First-principles data

hybrid DFT (HSE06) gives one added water molecule (whole or as two hydroxyls) in amorphous Ga-Zn oxide (Ga:Zn = 1:5) (at a site beside a void where it rests at charge 0 as two hydroxyls, with O bonded to Ga at 1.83 Å, Zn at 1.89 Å, and O bonded to Zn at 1.97 Å, Zn at 2.07 Å, Fermi level at the conduction band minimum, against water vapour) (remark: a learned potential made the glass; not checked against measurements, and a related check on crystals missed; without dispersion; one site in one model; includes a lasting rearrangement of the glass) an E^f (q = 0) of -0.73 eV.
RPBE//rev-vdW-DF2 gives Ir(CH2CHCH) adsorbed on Si-terminated IrSi(011) (axes b < a < c) (remark: the same calculation in rev-vdW-DF2 missed its lab check) a formation energy, ΔE_form, using solid Ir, CH4 gas and H2 gas as references of 4.19 eV.